DFT results

## tetragonal BaAgTe2Se4 in I-42m
r²SCAN+rVV10 results
average net Bader charge per Ag atom: 0.32 e
average net Bader charge per Ba atom: 1.49 e
average net Bader charge per Te atom: 0.38 e
average net Bader charge per Se atom: -0.64 e

## hexagonal Co6Ge2P in P-62m
r2SCAN meta-GGA results
average net Bader charge per Co atom: 0.12 e
average net Bader charge per Ge atom: -0.11 e
average net Bader charge per P atom: -0.53 e